The (150) face of MoV2O8 (Cmm2) (terminated by half a plane of O, with O beneath, from the bulk band edges) was studied in HSE, where its electron affinity χ equals 7.28 eV.
A neutral strontium vacancy defect in Rh2SrAs2 (I4/mmm) (Sr-rich growth conditions) was studied in r²SCAN, where its ΔEf equals 2.40 eV.
Within r2SCAN with HSE06 band edges, a lanthanum substitutional on calcium in Li4CaB2O6 (Pnnm) (at the allowed chemical potentials that minimize its formation energy) (remark: further charges may be stable) is found to have an energy of defect formation with the Fermi level at the gap centre of -0.45 eV.
Bi vacancy in RbBiCr4O14 (P21/c) was studied in r2SCAN with HSE06 band edges, where its ZPL of the conduction-band-to-defect transition (initial charge state +1) equals 1.83 eV, its lattice reorganization energy λ (e⁻ capture, initial q = +1) equals 1.02 eV, its emission peak energy for radiative electron capture in charge state +1 equals 0.81 eV and its full width at half maximum of the emission band at room temperature for electron capture at charge +1 equals 0.60 eV.